RPBE ΔSCF on r2SCAN+rVV10 geometries predicts that an N atom (in C6H18N3Ti; bonded to 2 C and Ti, and to Pt of the surface; one of 2 alike) of the adsorbed product of the step Ti(NMe2)4 → Ti(NMe2)3* + NMe2* on uncovered (111) face of platinum (surface coverage 0.94 nm⁻²) (remark: its lab check passed, but had no case like this; the program warned about the relaxation's electronic state; the product may have lower forms) has an E_B(N 1s) (E_F = 0, calibrated to one experimental line) of 398.46 eV. ωB97M-V//ωB97X-D3(BJ) predicts that the product complex of the gas-phase oxygen transfer WCp2 + N2O → WOCp2 + N2 (2S+1 = 3) (remark: not checked against measurements; strong spin-orbit coupling is left out) has an enthalpy at 298 K with respect to the infinitely separated reactants of -285.7 kJ/mol. transition-state theory on RPBE with PBEsol's prefactor gives a single Co adatom on one layer of pseudomorphic Ni on Cu(111) (remark: not checked against measurements; the added element's arrangement is assumed) a single-path hopping rate in the most favorable direction at 25 °C of 4.7e+10 s⁻¹ and a single-path hopping rate in the most favorable direction at 100 °C of 1.1e+11 s⁻¹. TASK gives V_O defect in the interface region of HfO2 on Ge(001) (1.1 Å into the amorphous HfO2 from interface 2, the lower (001) face of Ge against HfO2, at a site bonded to 1 Ge + 1 Hf) (remark: one site in one model; one charge is only metastable; the same calculation in HSE06 missed its lab check) a defect level (-1/-2) above E_V of germanium of 1.50 eV. hybrid DFT (HSE06) gives Co on Ti's site in anatase TiO2 [I41/amd] (charge 0, spin 1/2, about C2v symmetry, nucleus: O with 3 Ti at 1.93 to 1.98 Å, 3.83 Å from the atom with the most spin, mean of 4 alike) (remark: a lower, rearranged state exists) an isotropic ¹⁷O HFCC of -0.93 MHz, an electron–nuclear dipolar coupling constant T for ¹⁷O (A∥ = A_iso + 2T) of -0.82 MHz, an e²qQ/h for ¹⁷O of -1.30 MHz, an EFG asymmetry parameter η of 0.53, a Voronoi spin population of the atom of 0.004 electrons and a local p-channel spin population (PAW-sphere projection) of 0.004 electrons. hybrid DFT (HSE06) predicts that oxygen interstitial close to the amorphous ZrO2/amorphous Al2O3 interface (4.4 Å into amorphous ZrO2 from interface 2, bonded to 2 O + 1 Zr at charge +2 and to 3 Zr at charge -2) (remark: one site in one model; this method missed its lab check) has a 17O isotropic hyperfine interaction at the main spin-bearing atom, charge state -1 of -45.1 MHz. rev-vdW-DF2 gives solid Sc(C8H13O3)3 (C8H13O3 has SMILES CC([O-])=CC(=O)OC(C)(C)C) (molecular crystal, space group P21/c, 4 formula units per primitive cell, hypothetical packing copied from the Fe analogue) a mean bond length ⟨d(Sc–O)⟩ of 2.098 Å, a shortest intermolecular C···H distance of 2.56 Å, a shortest H···H contact between neighboring molecules of 2.07 Å and a shortest intermolecular O···H distance of 2.51 Å. r2SCAN ΔSCF predicts that substitutional lutetium on the hafnium site paired with substitutional tin on the hafnium site (Lu_Hf–Sn_Hf) in monoclinic HfO2 (charge -1, atom: Sn with 7 O at 2.00 to 2.52 Å, part of the defect) (remark: such values missed their lab check, which had only other elements) has a Sn 3d XPS chemical shift vs. Sn on the Hf site (q = 0) of -0.26 eV, an initial-state contribution to the Sn 3d core-level shift relative to substitutional Sn on the Hf site in charge state 0 of -0.27 eV and a final-state component of the Sn 3d CLS (vs. Sn_Hf with q = 0) of 0.01 eV. rev-vdW-DF2 predicts that SiH3SiH2 adsorbed on Ru/Si-terminated CsCl-type RuSi(110) precovered with 12.3 F per nm² (0.97 nm² cell) (remark: the surface itself rearranges; the layer rearranges into a lower form than its reference; a pose with a barely broken bond is lower; an adsorbate has partly split; an adsorbed state may be short-lived; the layer has a lower arrangement that the search missed; may include a further rebuilding of the surface) has a smallest bond length between Si of the adsorbate and Ru of the surface of 2.43 Å, a shortest Si_ads–Si_surf distance of 2.89 Å, a smallest bond length between H of the adsorbate and Ru of the surface of 1.74 Å, a longest Si–H bond in the adsorbed species of 1.69 Å and a silicon–silicon bond length in the adsorbate of 2.84 Å. DD-r2SCAN predicts that a substitutional sulfur impurity paired with a carbon interstitial (S_C–C_i) in C [Fd-3m] (most stable geometry for each charge state) has an Ω_rel for q = +1 with E_F at the valence-band maximum of 16.7 Å3, a relaxation volume (charge state +1, electron reservoir at the CBM) of 17.5 Å3, a lowest (most negative or least positive) strain derivative of the formation energy among defect orientations, (001) biaxial tension, charge state +1, Fermi level at the valence band maximum of -1118 meV/%, a maximum dE_f/dε over defect orientations for biaxial tensile strain in the (001) plane, q = +1, E_F at the VBM of -566 meV/%, a rate of change of the formation energy with uniaxial-stress tensile strain along [110], q = +1, Fermi energy at the valence band edge, lowest value over orientations of -583 meV/% and an upper limit over orientations of the formation energy vs. tensile strain slope, uniaxial stress along [110], charge +1, Fermi energy at the valence band edge of -229 meV/%. LAK on r2SCAN geometries predicts that Hf_Ti-doped cubic SrTiO3 (Pm-3m) at 6.25% Ti-site occupancy (1.0×10^21 cm^-3) (neutral dopants on a regular lattice, r2SCAN cell of the dopant-free crystal, SOC off) (remark: not checked against measurements; forms that distort the whole host were lower) has a conduction band edge shift ΔE_c on doping (lowest split level) of 0.041 eV, a spectral weight of the lowest level of the split conduction band edge of 86 %, a doping-induced energy shift of the second level from the bottom of the split CB edge manifold of 0.272 eV and an unfolded spectral weight of the second-lowest component of the split conduction band minimum of 13 %. DFT (r2SCAN) gives an O atom (of a hydroxyl; neighbours Zn at 2.06 Å (which has 4 O), Zn at 2.15 Å (4 O), In at 2.25 Å (6 O); H at 0.973 Å; 0.97 Å from the defect) at interstitial H (charge +1; as a hydroxyl; nearest metals Zn at 2.4 Å, Zn at 2.5 Å, In at 2.6 Å, Ga at 2.6 Å and Ga at 2.8 Å) in amorphous In-Ga-Zn oxide (In:Ga:Zn = 4:1:1) (remark: not checked against measurements; a learned potential made the glass; without the cell's charged background, about 0.2 eV higher per unit of positive charge; with the core hole its sign may differ) an initial-state ΔBE(O 1s) vs. the O mean in the defect-free film of 1.27 eV and a defect-induced initial-state shift in the O 1s binding energy of the same atom of 1.91 eV. HSE06 on r2SCAN geometries predicts that Cr on Ge's site at the perfect screw dislocation in Ge [Fd-3m] (Burgers vector 1/2⟨110⟩, line along ⟨110⟩, core structure: glide set, reconstructed with a double period, one defect per 16.1 Å of line) (remark: the same calculation in r2SCAN missed its lab check in Si; an electronic state is unsure) has a segregation energy to the dislocation for charge state -1, sign chosen so that positive means attraction of 1.35 eV. DFT (r2SCAN) gives P bound to a monovacancy in Ta [Im-3m] (phosphorus uptake from gaseous P2 at a site bordered by 14 Ta, counting the cost of creating the vacancy) (remark: not checked against measurements) a dissolution energy neglecting zero-point vibrations of -1.55 eV and a ZPE-corrected solution energy of -1.55 eV. RPBE predicts that Nb2 cluster on Ti(0001) (most stable configuration found, no reaction with the surface) (remark: the same calculation in r2SCAN+rVV10 missed its lab check; the slab's magnetism may be an artefact) has a binding energy per atom relative to isolated adatoms (positive = bound) of 0.49 eV, an energy to remove one atom from the cluster as an isolated adatom of 0.98 eV, an E_f/atom, referenced to the bulk metal of 0.93 eV and a cluster binding energy per atom with respect to atoms in vacuum (> 0 if bound) of 5.45 eV. r2SCAN ΔSCF on r2SCAN+rVV10 geometries gives an N atom (bonded to 2 C and Zr) of intact adsorbed Zr(NEtMe)4 on distorted cubic TaN(100) without adsorbates (surface coverage 0.65 nm⁻²) (remark: not checked against measurements; the thin slab distorts; the surface is metastable, as it has a lower form; the slab is probably too thin, so it may be 0.4 eV off) an initial-state part of the N 1s shift (relative to N bonded to 2 C and Zr in gaseous Zr(NEtMe)4, after adding the adsorbate-free surface's work function) of 0.89 eV. LAK on r2SCAN geometries gives an O atom (bonded to 2 In and 1 Ga at 1.91 to 2.16 Å) in amorphous In-Ga-Zn-O (In:Ga:Zn = 1:4:1) (pristine structure from quench run 3) (remark: such values missed their lab check; a learned potential made the glass) a ¹⁷O NMR quadrupolar coupling parameter C_Q of 4.31 MHz. HSE06-D3(BJ)//r2SCAN+rVV10 predicts that the ligand transfer F* + SOCl2 → Cl* + SOFCl, which hands Cl to a top Ga atom (originally bonded to 5 F) on GaF3(01-12) (5-fold-coordinated site) (lateral cell area of 2.01 nm²) (remark: r2SCAN+rVV10 missed its lab check on barriers; a more strongly bound state lies off this path; the barrier may be largely the molecule's release from another site; the ligand ends on another atom) has a maximum energy climb along the path through desorption, from any state to a later one of 1.08 eV. DFT (r2SCAN) gives substitutional nitrogen on the sulfur site (N_S) in zinc-blende ZnS (charge -1, Td symmetry, atom: the defect's N, with 4 Zn as neighbours) a highest single-atom vibrational wavenumber with all other atoms frozen of 544 cm-1, a single-atom vibrational frequency along the axis of intermediate stiffness with all other atoms frozen of 544 cm-1 and a ν̃_E (softest axis, all other atoms fixed) of 543 cm-1. r2SCAN with semicore states gives an In atom (bonded to 4 O at 2.02 to 2.06 Å) in amorphous In-Ga-Zn oxide (In:Ga:Zn = 1:2:1) (defect-free, quenched sample 6) (remark: such values missed their lab check, which had only other elements; a learned potential made the glass) a C_Q (e²qQ/h) of ¹¹⁵In of -196 MHz. rev-vdW-DF2 predicts that C2H5 on Rh(111) in the presence of preadsorbed Cp (1.9 × 10¹⁴ cm⁻²) (simulation cell of 1.57 nm² in the surface plane) has a Bader charge on the adsorbate (net) of -0.15 e, an adsorption-induced work function change of -0.04 eV and a top harmonic vibrational frequency of the adsorbed species of 2954 cm-1. PBEsol on HSE06 geometries predicts that substitutional iridium on the silicon site (Ir_Si) in zinc-blende SiC (3C polytype, charge 0, spin 1/2, about Cs symmetry, nucleus: C with 4 Si at 1.88 to 1.89 Å, 4.77 Å from the atom with the most spin, mean of 2 alike, the highest in isotropic coupling's size of 4 such) (remark: probably depends on the cell's size) has an A_iso(¹³C) of 13.8 MHz, an anisotropic ¹³C HFC A_aniso (A∥ = A_iso + 2A_aniso) of 0.56 MHz and a Voronoi spin population of the atom of 0.008 electrons. r2SCAN+rVV10 on rescaled rev-vdW-DF2 geometries predicts that subsurface F_i in NiSi2(111) (Si termination) (least strongly bound atom of the F adlayer (9.8 nm⁻², 5 per cell), lowest-energy site at a depth of up to 2.58 Å, other adatoms remaining on the surface) (remark: the same calculation in rev-vdW-DF2 missed its lab check on pure metals; reference state: metastable, as a structure with another adatom moved lies lower) has a ΔE relative to on-surface F of 2.56 eV. RPBE//rev-vdW-DF2 gives Si3H8 adsorbed on Si-terminated Mo3Si(110) precovered with 5.9 I per nm² (1.35 nm² cell) (remark: the same calculation in rev-vdW-DF2 missed its lab check on clean surfaces; it may split as it lands) a binding energy to the surface (negative if bound) of 0.22 eV. ωB97M-V/SMD//B3LYP-D4 predicts that the aqueous cleavage of the Ti-N bond of Ti(NH2)3-NHTi(NH2)3 (a cluster model of a nitrogen-rich nitride of Ti) by HF2⁻ (3 further explicit waters, etchant at 1 mol/L, a path on which the metal first binds the new group) (remark: this method missed its lab check; no saddle was found, so a constrained structure stands in for it; includes the metal's uptake of water; the metal may hold too few waters; forms with a further bridge, which can be much lower, were left out) has a Gibbs free energy of TS2 (Ti–N bond cleavage) relative to the separated reactants at 25 °C of -337.9 kJ/mol. DD-r2SCAN predicts that substitutional carbon on the aluminum site paired with substitutional magnesium on the aluminum site (C_Al–Mg_Al) in sapphire (Al2O3) (most stable geometry for each charge state) (remark: the supercell may bias an open shell's anisotropy; not checked against measurements) has a lowest principal value of the defect elastic dipole, q = +1, Fermi energy at the valence-band maximum (expansion positive) of 1.9 eV, a second-largest principal value of the elastic dipole tensor P_ij at q = +1 with the Fermi level at the valence band edge (positive sign for expansion) of 5.5 eV and an elastic dipole tensor, max. principal value (q = +1, E_F at VBM, > 0 for expansion) of 24.3 eV. ωB97M-V/SMD//B3LYP-D4 predicts that the aqueous cleavage of the In-P bond of In(OH)2(H2O)-PH2 (a cluster model of InP) by OH⁻ (6 further explicit waters, etchant at 1 mol/L, hydrolysis) (remark: this method missed its lab check; the metal has fewer neighbors than in many solids, so may react far more easily than its film; the metal may hold too few waters; ωB97M-V's barriers on metals are below measured ones) has a gas-phase electronic term ΔE‡_gas of the Gibbs energy of activation at 25 °C of 102.0 kJ/mol, a continuum solvation contribution to the Gibbs energy of activation at 25 °C of 10.9 kJ/mol, a ZPE part of the Gibbs barrier (25 °C) of -10.5 kJ/mol, a ΔH_therm contribution to ΔG‡(25 °C) of 2.3 kJ/mol and an entropic component of the activation free energy (−TΔS, 25 °C) of -5.4 kJ/mol. HSE06-D3(BJ)//r2SCAN+rVV10 predicts that the reaction O-H* + BF3 → O-BF2* + HF (first ligand exchange) on hydroxylated α-cristobalite SiO2(101) (single silanols, 4.9 OH/nm²) (periodic cell with a 1.63 nm² cross section) (remark: not checked against measurements) has an adsorption energy E_ads of the reactant (negative = exothermic) of -0.64 eV, a ΔE_rxn (separated reactants → separated products) of -0.02 eV, a reaction energy ΔE_r before product desorption, referenced to the separated reactants of -0.57 eV and an E_des of the gas-phase product of 0.55 eV. DFT (r2SCAN) gives interstitial Ta in Si2CN4 [Aea2] a Ta–N nearest-neighbour bond length for charge -3 of 2.00 Å. RPBE predicts that the Mn-for-Sc substitution at the coincidence-type interphase boundary between (111)-oriented Al3Sc and (0001)-oriented Ru (one solute atom per 0.87 nm², with Ru strained 2.7% and 2.7% to fit a 3:13 surface-cell match at 16.1° rotation) (remark: the same calculation in r2SCAN missed its lab check; an idealized interface, with no sites tried inside the Ru; the conductor would break within itself first) has a change in Griffith work of interfacial separation per solute atom (Rice-Wang, negative if embrittling), solute on the Al3Sc fracture surface of 0.22 eV. ωB97M-V/SMD//B3LYP-D4 gives the Hf-O bond-breaking reaction in wet etching of Hf silicate by aqueous HCl (cluster model Hf(OSiH3)2(OH)-OSiH3) (explicit solvation by 3 extra waters, 1 molar etchant in preassociated form, bond from metal to entering group formed first) (remark: this method missed its lab check; the metal has fewer neighbors than in many solids, so may react far more easily than its film; the metal may hold too few waters; ωB97M-V's barriers on metals are below measured ones; forms with a further bridge, which can be much lower, were left out) a Gibbs free energy barrier at 25 °C (largest rise from the reactants or any preceding minimum) of 62.4 kJ/mol and a decadic logarithm of the Eyring–Polanyi rate per bond in s⁻¹ at 25 °C with the pre-formed etchant complex at 1 mol dm⁻³ of 1.9. RPBE//r2SCAN+rVV10 gives the reaction F(g) → F(surface) on initially clean HfN(100) after adsorption of 7.4 F atoms per nm² (lateral cell area of 0.81 nm²) (remark: not checked against measurements; r2SCAN+rVV10's magnetism here may be an artefact) an average reaction energy from zero to this coverage of -5.73 eV.